Ge, substitutional tellurium, neutral by hybrid DFT (HSE06) (remark: from a small supercell, whose images affect the defect strongly; the force constants are rough) → on-site IFC of Te (isotropic) 7.6 eV/Å²